Computed values

Calculations on rhombohedral In3Ga2Al2Sb7 (#160) with PBEsol (remark: without LO-TO splitting) yield a highest optical phonon frequency at Γ of 314 1/cm.